formula & space group & functional & magnetic moment [μB/atom] \\
\hline
strontium copper zirconium sulfide (SrCuZrS$_3$) & Cmcm & r2SCAN meta-GGA & 0.1 \\
FrEuSiS$_4$ & P2$_1$2$_1$2$_1$ & r2SCAN+rVV10 & 0.9 \\